DFT results

hydrogen-free a-SiOC containing 9 at.% carbon (Si42C10O64 cell), one HCl molecule, at one cell's bottleneck, in a ring of 9 Si and 9 O atoms, centred 2.43 Å from the nearest atom of the undisturbed glass, closest contact H to O 2.16 Å / r2SCAN+rVV10 (remark: the glass is a bond-switching model; for the intact gas, which may also react with the glass; the top is approximate, as no saddle converged) / diffusion jump length λ 5.3 Å / largest net host-atom displacement for the hop across the barrier 0.1 Å / hopping barrier for that one jump from its shallower minimum, using coarser settings 0.75 eV / hopping barrier for that one jump from its deeper minimum, using coarser settings 0.97 eV
pristine Cu(111), reaction RuO4 → RuO4* (between the inhibitors) at a full inhibitor layer of butylphosphonic acid (bound by BuPO3H2 → PC4H10O3* + ½ H2; 5.4 per nm²), less one molecule per cell,, 1.48 nm² cell / rev-vdW-DF2//r2SCAN+rVV10 (remark: not checked against measurements; the inhibitors move aside, over an unknown barrier; the reference layer relaxed to a lower form) / adsorbed-product state energy with respect to the isolated reactants -0.89 eV
monoclinic HfO2 in P21/c, C on O's site, on the O site with 4 Hf neighbours at a mean 2.20 Å, net spin 0 μB at charge 0 and 1 μB at charge -1 / r²SCAN (remark: one charge is never the lowest (negative U); the spin is unsure; this method missed its lab check) / acceptor ionization energy (0/-1) 1.91 eV / E_c − ε(0/-1) 2.68 eV
NiO(100) at zero adsorbate coverage, etch step CH3Cl(g) → CH3 (on 1 Ni) + Cl (on 1 Ni) (CH3Cl breaking its C-Cl bond), 1.38 nm² cell / RPBE//r2SCAN+rVV10 (remark: not checked against measurements; a structure isn't fully relaxed; its electronic state is in doubt; no Hubbard U) / E_a from the adsorbed state 1.50 eV / energy of the TS referenced to the separated reactants 1.64 eV / energy barrier for the back reaction 1.40 eV / highest overall barrier between any state and a later state on the energy profile 1.64 eV
rutile TiO2 supercell (8 formula units) containing 2 interstitial H plus 2 La substituting for Ti, lowest arrangement found, stress-free, space group P-1, the ideal rutile cell's axes a ≤ b / DFT-LDA (remark: the same calculation in PBEsol on the r2SCAN+rVV10 structure missed its lab check; the rutile cell is probably only metastable; the rutile cell is partly reconstructed) / optical relative permittivity parallel to a 5.19 / optical dielectric constant along the b axis 5.39 / ε_∞ along c 5.80
O_i in a-In-Zn-O (In:Zn = 1:2), at a site where it rests at charge 0 as a peroxide ion, with O bonded to Zn at 1.95 Å, Zn at 2.30 Å, In at 2.31 Å, and O bonded to Zn at 1.93 Å, Zn at 2.11 Å, Zn at 2.41 Å / HSE (remark: a learned potential made the glass; not checked against measurements, and a related check on crystals missed; a single hole may be bound too weakly; one site in one model) / E_c − ε(0/-1) 0.27 eV / E_c − ε(-1/-2) 0.82 eV / acceptor ionization energy (0/-1) 1.76 eV / ε(-1/-2) − E_v 1.20 eV
the gas-phase ion-pair formation e⁻ + SnCl4(OH2) → SnCl3(OH2)⁺ + Cl⁻ + e⁻ / B2GP-PLYP-D3(BJ)//ωB97X-D3(BJ) (remark: not checked against measurements) / thermodynamic threshold energy at 0 K 7.26 eV
amorphous TiO2 surface bearing 4.1 OH groups per nm², Hf(NO3)4 adsorbed, 1.46 nm² cell / HSE06-D3(BJ)//r2SCAN+rVV10 (remark: not checked against measurements; one patch of a glass that a learned potential made) / adsorption energy of the intact molecule, negative when bound -1.73 eV
amorphous In-Ga-Zn oxide (In:Ga:Zn = 2:3:1), Ga atom (neighbours O at 1.83, 1.83, 1.88 and 1.89 Å; nearest metal Zn at 2.79 Å; 4.19 Å from the defect) at an O vacancy (charge +1; the missing O was bonded to 2 In and 1 Ga; nearest metals Ga at 1.6 Å, In at 2.5 Å, In at 2.6 Å, Zn at 2.9 Å and Ga at 2.9 Å) / r²SCAN (remark: not checked against measurements; a learned potential made the glass; this method's Ga and In couplings were 30 to 70% too small in two measured radicals; the isotropic part lacks core polarization; this form is never the stable one in HSE06) / a_iso for ⁶⁹Ga 123 MHz / ⁶⁹Ga hyperfine tensor principal component with the smallest absolute value 119 MHz / ⁶⁹Ga hyperfine coupling A_yy (intermediate-magnitude principal value) 119 MHz / ⁶⁹Ga hyperfine tensor eigenvalue of greatest magnitude 132 MHz
a-HfO2-coated a-InGaZnO4, Zn atom (bonded to 5 O at 1.96 to 2.27 Å; 2.7 Å from the defect's centre; 0.3 Å into the amorphous InGaZnO4 from the interface) at an O vacancy with added H (charge +3; 0.2 Å into the amorphous InGaZnO4 from the interface) in a stack / PBEsol ΔSCF on HSE06 geometries (remark: atoms' shifts narrowly missed their lab check; one small model of the interface; includes a wider rearrangement of the stack; atoms move off their sites; the passivant doesn't stay bonded at the defect) / ΔE_B(Zn 2p) relative to the same atom in the defect-free system 0.17 eV / initial-state contribution to the Zn 2p core-level shift relative to the same atom without the defect 0.23 eV / ΔE_B^final(Zn 2p), screening term only, vs. the same atom without the defect -0.06 eV
loss of OH from RhCl2(OH) to give RhCl2 in the gas phase / B2GP-PLYP-D3(BJ)//ωB97X-D3(BJ) (remark: not checked against measurements; a ground state's spin is unsure) / energy required to break the bond at T = 0 K 2.40 eV
ordered Hf0.5Zr0.5O2 in Pc, No. 7, pair made of C replacing O and C replacing O (C(O)–C(O)), polar orthorhombic phase, Hf and Zr in alternate (001) planes, charge +2, on the O site with 2 Hf at 2.04 to 2.13 Å and 1 Zr at 2.17 Å and the O site with 2 Hf at 2.04 to 2.14 Å and 1 Zr at 2.17 Å, atom: C with 1 C at 1.25 Å, 2 Hf at 2.31 to 2.39 Å and 1 Zr at 2.60 Å, part of the defect / r²SCAN (remark: leaves out electrons in basins with no nucleus) / QTAIM atomic charge of C in the ground state -0.34 e
cubic CeO2, Ta replacing Ce (Ta(Ce)) / r2SCAN with HSE06 band edges (remark: a further charge may be stable; this method missed its lab check) / only stable charge state 1 e
neutral Ge atom interacting with a neutral Sr atom in vacuum, lowest electronic state found, relative to the separate atoms / scalar-relativistic PBE0 (remark: not checked against measurements) / V(r = 1.3 Å) 44.74 eV / V(r = 1.4 Å) 30.18 eV / V(r = 1.5 Å) 20.42 eV / V(r = 1.6 Å) 13.85 eV / V(r = 1.8 Å) 6.359 eV / V(r = 2 Å) 2.861 eV
amorphous In-Ga-Zn oxide (In:Ga:Zn = 1:1:4), In atom (neighbours O at 2.11, 2.16, 2.19, 2.30, 2.31 and 2.33 Å; nearest metal Zn at 3.01 Å; 4.56 Å from the defect) at an O vacancy (charge +1; the missing O was bonded to 1 Ga and 2 Zn; nearest metals Zn at 1.8 Å, Ga at 1.9 Å, Zn at 2.3 Å, Zn at 3.5 Å and Zn at 3.6 Å) / r²SCAN (remark: a learned potential made the glass; this form is never the stable one in HSE06) / local s spin magnetization inside the PAW sphere 0.002 electrons / atomic p spin population (PAW sphere) 0.002 electrons / d spin density integrated over the atom's PAW sphere 0.001 electrons
reaction Al(CH3CH(CH2)CH3)2(CH2CHCH2)* → Al(CH3CH(CH2)CH3)2* + CH2CHCH2* on Al/Co-terminated CoAl(110) / harmonic transition-state theory on rev-vdW-DF2 (remark: this method missed its lab check on barriers; no saddle, as the path falls straight to the products) / lg(k_rev/s⁻¹) at 300 °C, site-normalised, unit coverages 10.5 / common logarithm of the reaction probability per molecule striking the surface from the gas at 300 °C 0.0
gas-phase oxidative addition IrCp + SiH2Cl2 → IrH(SiHCl2)Cp / PW6B95-D3(BJ)//ωB97X-D3(BJ) (remark: the same calculation in ωB97M-V missed its lab check on transition metals' reaction enthalpies; strong spin-orbit coupling is left out) / Δ_rH(298 K) -356.1 kJ/mol
bare W(110), adsorbed product of the step EtSH → SEt* + H* (EtSH dissociates at a bond to H), coverage 0.88 per nm² / r2SCAN on r2SCAN+rVV10 geometries (remark: the product may have lower forms) / work function with the adsorbate present 4.06 eV
gaseous SnH2(CO) / PBE0-D3(BJ) / total dipole moment 0.92 D / energy of the highest occupied molecular orbital -6.57 eV / calculated HOMO/LUMO gap, ΔE_H-L 4.76 eV / zero-point energy (ZPE) 48.2 kJ/mol / entropy at 298 K and standard pressure 306 J/(mol K) / ω of the strongest IR band (harmonic) 1719 cm-1
pristine Mo(110), MoCl5 adsorbed on a full inhibitor layer of aniline (bound by aniline → C6H6N* + ½ H2; 2.6 per nm²), 1.54 nm² cell, gas at 10 Pa / transition-state theory on rev-vdW-DF2//r2SCAN+rVV10 (remark: not checked against measurements; each molecule is taken to wait as the bound ion; the adsorbed precursor is ionized, so this holds only at about one per cell; with estimated vibrations) / log₁₀ of the equilibrium fractional surface coverage of the undissociated molecule at 400 °C, reactions excluded -0.3
N on O's site in a stack of orthorhombic Hf0.5Zr0.5O2 between W(001) electrodes with 6.0 more O per nm², in the electrode's outer plane at interface 1, at a site bonded to 1 W + 2 Zr, 7.5×10¹³ per cm² / HSE (remark: one site in one model; the defect moves or rebonds away from this site; includes another atom's leaving its site; includes a wider rearrangement of the stack; only its sign was checked against measurements) / ΔΦ_B,n (> 0 when the effective work function increases) -0.16 eV
the Σ39 (111) twist grain boundary in fcc Ir / GGA-PBEsol (remark: not checked against measurements) / separation energy 4.43 J/m2
Sc-doped polar orthorhombic ZrO2 (Pca2₁) with Sc on 6.25% of cation sites and charge-compensating vacancies on 1.56% of O sites, clamped to the polar phase's (111) plane at -2% biaxial strain, in its own lowest orientation, one quasi-random Zr30Sc2O63 cell / r2SCAN+rVV10 / Sc effective coordination number 6.3 / d_mean(Sc), bond length 2.125 Å / Zr effective coordination number 6.7 / d_mean(Zr), bond length 2.129 Å / O effective coordination number 3.4 / d_mean(O), bond length 2.128 Å
Zn in hcp Ru at the symmetric tilt grain boundary with boundary plane (11-23) and rotation axis [1-100], one solute atom per 0.83 nm² / r²SCAN (remark: not checked against measurements; the host has moments that may be an artifact) / solute segregation energy at the fracture surface, lowest-energy site of both surfaces, relative to a substitutional site in bulk Ru (negative means attraction to the surface) -1.90 eV
low-cristobalite SiO2(101) with 4.9 single silanol groups per square nanometre, reaction O-H* + Mo(NtBu)2(NMe2)2 → O-Mo(NtBu)(NHtBu)(NMe2)2* (addition across a double bond), 1.63 nm² cell / transition-state theory on rev-vdW-DF2//r2SCAN+rVV10 (remark: not checked against measurements) / log10(k/s⁻¹) from the adsorbed state at 100 °C 9.2 / log10(k/s⁻¹) from the adsorbed state at 200 °C 10.0 / log10(k/s⁻¹) from the adsorbed state at 300 °C 10.4 / log10(k/s⁻¹) from the adsorbed state at 400 °C 10.8
gaseous Si(SiMe3)Cl3, name: trichloro(trimethylsilyl)silane / ωB97X-D3(BJ) / silicon–silicon distance 2.318 Å / centre-to-ligand Si–Cl distance 2.049 Å / Cl-Si-Cl angle (at the central atom) 107 degrees / smallest Cl-Si-Si angle (at the central atom) 111 degrees / largest Cl-Si-Si angle (at the central atom) 112 degrees
zinc-blende GaSb in F-43m, interstitial Mo / HSE (remark: a lower state may be missing; this method missed its lab check) / lowest stable charge state q 0.00 e
amorphous Ga-Zn oxide (Ga:Zn = 5:1), Ga atom (bonded to 5 O; 2.79 Å from the defect) at interstitial H (charge +1; as a hydroxyl; nearest metals Ga at 2.4 Å, Ga at 2.6 Å, Ga at 2.6 Å, Ga at 2.8 Å and Ga at 3.4 Å) / HSE06 on r2SCAN geometries (remark: such values missed their lab check; a learned potential made the glass; includes a lasting rearrangement of the glass) / ⁷¹Ga C_Q 18.0 MHz
amorphous In-Ga-Zn oxide (In:Ga:Zn = 2:1:1), Ga atom (bonded to 4 O and 1 H; to 4 O without the defect; 1.71 Å from the defect) at an O vacancy holding one H (charge -1; as H on metal; the missing O was bonded to 2 Ga and 1 Zn; nearest metals Ga at 1.7 Å, Ga at 1.9 Å, Zn at 2.4 Å, Ga at 2.6 Å and Ga at 3.7 Å) / r²SCAN (remark: such values missed their lab check; a learned potential made the glass; the structure isn't a minimum in HSE06; metals trap two of the electrons, and in HSE06 such forms are almost never as stable as charge +1) / ⁷¹Ga C_Q -11.2 MHz / quadrupolar asymmetry parameter η_Q 0.65
wurtzite ZnO in P63mc, Si on Zn's site next to a vacancy of Zn, charge +2, spin 1, about Cs symmetry, nucleus: Zn with 4 O at 1.94 to 2.00 Å, 2.0 Å from the atom with the most spin, mean of 2 alike, the lower in isotropic coupling's size of 2 such / r2SCAN on HSE06 geometries (remark: the isotropic part lacks core polarization) / isotropic hyperfine coupling constant of ⁶⁷Zn -10.4 MHz / ⁶⁷Zn anisotropic hyperfine constant b (A∥ = a + 2b) -1.18 MHz
amorphous 1:1:2 indium-gallium-zinc oxide, O atom (neighbours Zn at 1.96 Å (which has 4 O), Zn at 1.98 Å (4 O), Zn at 2.01 Å (4 O), In at 2.20 Å (6 O); 2.57 Å from the defect) at an O vacancy (charge 0; the missing O was bonded to 1 Ga and 3 Zn; nearest metals Ga at 1.4 Å, Zn at 1.7 Å, Zn at 2.0 Å, Zn at 2.2 Å and In at 2.9 Å) / HSE06 on r2SCAN geometries (remark: such values missed their lab check; a learned potential made the glass) / ¹⁷O quadrupole coupling constant (C_Q) -1.47 MHz / quadrupolar asymmetry parameter η_Q 0.83
amorphous In-Zn-O with In:Zn = 1:5, O atom (bonded to 1 In and 3 Zn; 3.95 Å from the defect) at interstitial H (charge +1; as a hydroxyl; nearest metals Zn at 2.5 Å, Zn at 2.5 Å, Zn at 2.5 Å, Zn at 2.6 Å and Zn at 2.7 Å) / r²SCAN (remark: not checked against measurements; a learned potential made the glass; without the cell's charged background, about 0.2 eV higher per unit of positive charge; with the core hole its sign may differ) / ΔE_B(O 1s, initial state) with respect to the pristine-film O average 0.54 eV / initial-state O 1s core-level binding energy shift relative to the same atom in the defect-free structure 0.09 eV